When an O atom (bonded to 1 In and 2 Ga; to 2 In and 2 Ga without the defect; 3.16 Å from the defect) at an O vacancy holding two H (charge 0; as two H on metals; the missing O was bonded to 3 Ga; nearest metals Ga at 1.6 Å, Ga at 2.1 Å, Ga at 2.8 Å, Ga at 2.9 Å and Zn at 3.3 Å) in a-InGaZnO$_{4}$ cooled at a rate of 3 × 10¹² K/s is calculated with LAK on r2SCAN geometries (remark: such values missed their lab check; a learned potential made the glass; includes a lasting rearrangement of the glass), the ¹⁷O C_Q is 3.38 MHz.